r2SCAN with semicore states run on amorphous InGaZnO4 (cooled at 270 K/ps), In atom (bonded to 6 O at 2.09 to 2.45 Å), defect-free, quenched sample 4 (remark: such values missed their lab check, which had only other elements; a learned potential made the glass) finished: quadrupole coupling constant C_Q of ¹¹⁵In = 205 MHz